{"formula": "AgSbO₂", "sg": "C2/m", "xc": "PBEsol", "mean distance from the Sb site to its 5 nearest neighbours [Å]": 2.179}